compound	symmetry	case	method	³³S NQCC [MHz]	electric field gradient asymmetry parameter	Voronoi spin population of the atom [electrons]	net s-electron spin within the atom's projector augmented-wave sphere [electrons]	spin-up minus spin-down p occupation in the atom's PAW sphere [electrons]	atomic d spin population ρd (PAW sphere) [electrons]
4H-carborundum	P6_3mc, no. 186	complex of substitutional Be on the Si site and substitutional S on the C site, 4H polytype, charge +1, spin 1/2, on the hexagonal site of Si and the quasi-cubic site of C, about C1 symmetry, nucleus: S with 1 Be at 2.09 Å and 3 Si at 2.17 to 2.19 Å, part of the defect, 3.08 Å from the atom with the most spin	HSE06 hybrid DFT	9.41	0.16	0.025	0.001	0.018	0.001